Computed values

Formula	Symmetry	Method	Theoretical smallest direct gap [eV]
Al2PAs	Pmc21	DFT-r2SCAN	2.145